First-principles data

Calculations on a C(111) [Fd-3m]/In2Si2O7(110) [C2/m] junction with r2SCAN+rVV10 with HSE06 band edges yield a valence offset (film less substrate) of 3.09 eV and a conduction offset (film less substrate) of 3.62 eV.
With r2SCAN+rVV10 with HSE06 band edges, we obtain for a ScAlN2(110) [Pmc21] [wurtzite (10-10)]/SiO2(01-11) [P3221] junction a valence offset (film less substrate) of 3.18 eV and a conduction offset (film less substrate) of -0.473 eV.
Calculations on the interface between a-P2Si2O9 and GaN with r²SCAN (remark: a learned potential made the glass) yield an insulator density of 2.06 g/cm³ and an insulator's optical permittivity of 2.04.
With r2SCAN+rVV10, we obtain for Ta(110) deposited on SrHfO3(001) (remark: this method failed a lab check: a work of adhesion's change between two substrates) a work of separation of 2.17 J/m², a work of adhesion (at most twice the metal's surface energy) of 2.17 J/m² and a contact angle of 104 degrees.